Calculated properties

## K3P4N6F4(PF6) (#148)
HSE06 results
calculated Eg^dir: 6.49 eV